First-principles data

the reaction Al(CH3CH(CH2)CH3)F* → Al(CH3CH(CH2)CH3)* + F* on Al-terminated γ-TiAl(110) was studied in rev-vdW-DF2 (remark: this method missed its lab check), where its forward barrier Ea,fwd, referenced to the adsorbed reactant equals 0.41 eV.

Mo(NH)F3(ad) → Mo(NH)F2(ad) + F(ad) on β-Mo2N(001) (Mo/N-terminated) was studied in rev-vdW-DF2 (remark: this method missed its lab check), where its forward barrier Ea,fwd, referenced to the adsorbed reactant equals 1.03 eV.

cyclo[CH2CHCHCHCHCH]* → C6H6* + H* on Ru(10-15) was studied in optB88-vdW//rev-vdW-DF2 (remark: the same calculation in rev-vdW-DF2 missed its lab check), where its forward barrier Ea,fwd, referenced to the adsorbed reactant equals 0.42 eV.

the dissociation of adsorbed NH2N into adsorbed NHN and H on Ir(111) was studied in rev-vdW-DF2 (remark: this method missed its lab check), where its forward barrier Ea,fwd, referenced to the adsorbed reactant equals 1.04 eV.